compound & symmetry & measured & functional & heat of formation [eV per atom] \\
\hline
Co3Sn2Si & P6/mmm & - & r²SCAN & 0.10 \\
Na$_{2}$BeTe$_{2}$ & Ibam & - & r²SCAN+rVV10 & -0.83 \\
Na$_{2}$AuSb & R3m & - & r²SCAN+rVV10 & -0.46 \\
Ga$_{3}$Al$_{2}$SiSb$_{4}$ & P1 & - & r²SCAN & -0.07 \\
CsCl-type ZrOs & - & - & r²SCAN & -0.62 \\
LiMg$_{2}$In$_{2}$ & Cmcm & - & PBEsol & -0.19 \\
CsBeBr3 & R3m & - & r²SCAN & -1.55 \\
Cu$_{3}$NbSe$_{4}$ & I-42m & - & r²SCAN+rVV10 & -0.43 \\
TiMoC$_{2}$ & R-3m & - & r²SCAN & -0.52 \\
LiGaGeSe$_{4}$ & I-4 & - & r²SCAN+rVV10 & -0.72 \\
α-CrO$_{2}$H & R-3m & Cr2O3(H2O) (phase not stated): formation enthalpy -358 kcal/mol, or -1.94 eV/atom (298 K) & r²SCAN+U & -1.91 \\
ScMgP8 & P-1 & - & PBEsol & -0.42 \\
NaMgHgBi & F-43m & - & r²SCAN & -0.33 \\
BaRu4Sb12 & Im-3 & - & r²SCAN & -0.39 \\
ordered InI$_{0.75}$Cl$_{0.25}$ & Pm & - & r²SCAN+rVV10 & -0.62 \\
HfSnO$_{3}$ & R-3 & - & r²SCAN+rVV10 & -2.75 \\
TlBiS$_{2}$ & Fd-3m & - & r²SCAN+rVV10 & -0.48 \\
K$_{2}$Li$_{2}$TiSe$_{4}$ & P2/c & - & r²SCAN & -1.47 \\
LiGeBr$_{3}$ & P6$_{3}$ & - & r²SCAN+rVV10 & -1.00 \\
Ag$_{2}$WS$_{4}$ & I-42m & - & r²SCAN & -0.38 \\
Li5TiN3 & Imm2 & - & r²SCAN+D4 & -1.02 \\
LiCoTe$_{2}$ & P-3m1 & - & PBE & -0.42 \\
NbNiTe2 & Pmna & - & r²SCAN & -0.49 \\
SrBi$_{3}$ & I4/mmm & - & r²SCAN & -0.45 \\
Rb$_{2}$NiBr$_{6}$ & I4/mmm & - & r²SCAN+rVV10 & -1.08 \\
Na$_{9}$Ga$_{25}$N$_{25}$ & P3m1 & - & PBEsol & -0.46 \\
Mg$_{3}$TiCO$_{3}$ & P4/mmm & - & HSE06 & -2.21 \\
NaLi3MoO5 & Cc & - & r²SCAN+rVV10 & -2.22 \\
Y$_{2}$POF & P-3m1 & - & r²SCAN+rVV10 & -3.17 \\
HfCoSi & Pnma & - & r²SCAN & -0.80 \\
KSr$_{3}$Mg$_{4}$Rh$_{2}$ & Pm & - & r²SCAN & -0.21 \\
TbHg3 & P63/mmc & - & r²SCAN & -0.44 \\